Simulation summary

crystal; space group; functional; remark; result
SnFeLaCaO6; Pc; r2SCAN+U and HSE06; signs depend on the cell's orientation; "piezoelectric coefficient d11 1.2 pC/N; piezoelectric coefficient d12 -1.5 pC/N; piezoelectric coefficient d13 -0.2 pC/N; piezoelectric coefficient d15 -1.1 pC/N; piezoelectric coefficient d24 0.8 pC/N; piezoelectric coefficient d26 -0.8 pC/N"
PdSb2; Pa-3; PBEsol with spin–orbit coupling; -; maximum phonon energy 24 meV